Calculated properties

Compound; Space group; System; Theory; Remark; Result
tetragonal CdZrO2Br2; P4mm; P = 2 GPa; LDA; -; calculated Eg 1.21 eV
tetragonal La2MnVO6; P4/mmm; -; PBE+U; -; magnetic moment 0.60 μB/atom
tetragonal Rb2PdCl4; P4/mmm; (001) biaxial strain, ε = +0.8%; PET-MAD-S 1.6 (machine-learned potential); -; atomic volume 32.7 Å³/atom
cubic LaSnRuTiO6; F-43m; -; AM05; -; magnetic moment 0.07 μB/atom
filled skutterudite LaFe4P12; -; (001) in-plane biaxial strain of +1%, no out-of-plane cell relaxation; vdW-DF2; doubtful; average DOS within approximately ±0.4 eV of the Fermi level 0.302 states/eV per atom
orthorhombic Ta2Cr3NbC6; Pmmm; +1.5% axial strain along [010] at fixed cross-section; PBEsol; -; "spin polarisation in the vicinity of the Fermi level 39.77 %; max. atomic spin moment ms 1.954 Bohr magnetons; total energy per atom referenced to zero strain 3.985 meV per atom; stress along the uniaxial loading direction (positive for tension) 8.770 GPa"
GeSe2; -; 2D slab, in-plane strain: +0.8%, biaxial; HSE06; -; ionization potential (IP) 6.23 eV
Zr2CoCu; Pm; +1.5% uniaxial strain along [001]; PBEsol; doubtful; longest Co–neighbour distance in the first coordination sphere 2.764 Å
cubic K2CuBiI6; Fm-3m; -; PBE; -; "unit-cell parameter a 11.88 Å; mass density 4.411 g cm⁻³; mean distance to the closest neighbouring atom 3.139 Å"
CoNiO2; R-3m; -2.4% biaxial strain in the (0001) plane; PBEsol; -; "average DOS within approximately ±0.2 eV of the Fermi level 0.496 states/eV per atom; ⟨vF⟩ 1.752 10⁵ m/s; spin polarisation in the vicinity of the Fermi level -96.00 %; max. atomic spin moment ms 2.253 Bohr magnetons; total energy per atom referenced to zero strain 5.901 meV per atom; average of the two in-plane principal stresses (tension taken as positive) -5.264 GPa"
SnSi5C4Ge2; R3; -; LDA; -; calculated Eg 0.44 eV
LiSbSe2; Cm; -; PBEsol; -; lowest zone-centre optic mode frequency (negative when imaginary) 40.69 1/cm